Simulation summary

BiScO3 (Pnma, #62) by DFT (r2SCAN) -> electron effective mass me* along the b direction 0.38 m_e, me* along c 0.66 m_e, electron effective mass along the a axis 0.77 m_e
Sc2OSe2 (Ibam, #72) by DFT (r2SCAN) -> electron effective mass me* along the b direction 0.35 m_e, me* along c 0.46 m_e, electron effective mass along the a axis 1.5 m_e
Cs2HgFeBr6 (I4/mmm, #139) by r²SCAN+U+rVV10 -> electron eff. mass (ab plane) 0.52 m_e, me* along c 1.1 m_e
Ti(SO4)2·2H2O (P21/c, #14) by r²SCAN+rVV10 -> electron effective mass along a direction 4° from [001] 4.6 m_e, electron effective mass me* along the b direction 14 m_e, me* at 4° from the (100) plane normal 39 m_e